Simulation summary

formula; space group; method; result
beta-zinc diphosphate; -; r2SCAN meta-GGA; "electron Frohlich coupling 2.90; electron polaron binding 158 meV; electron polaron mass 0.78 m_e; hole Frohlich coupling 5.69; mean longitudinal polar phonon 52 meV"
SrAg2O2; I4_1/amd; r2SCAN meta-GGA; "electron Frohlich coupling 3.54; electron polaron binding 102 meV; hole Frohlich coupling 3.29; hole polaron binding 96 meV; hole polaron mass 2.9 m_e; mean longitudinal polar phonon 27 meV"
CuBO2; I-42d; r2SCAN meta-GGA; "electron Frohlich coupling 1.35; electron polaron binding 113 meV; electron polaron mass 0.68 m_e; hole Frohlich coupling 5.38; mean longitudinal polar phonon 82 meV"
Zn4(P2S6)3; C2/m; r2SCAN+rVV10 and r2SCAN; "electron Frohlich coupling 1.47; electron polaron binding 59 meV; hole Frohlich coupling 1.40; hole polaron binding 56 meV; hole polaron mass 2.3 m_e; mean longitudinal polar phonon 39 meV"